When Cr2Mn3Te8(0001) surface (P-3m1, trigonal) (outermost layer Cr, subsurface 3 Te) is calculated with r2SCAN+rVV10, the electron work function is 4.22 eV.
We ran r2SCAN+rVV10 on CsCl-type thorium monotelluride(111) surface (outermost layer half a layer of Th, subsurface Te) and found that its electron work function is 2.64 eV.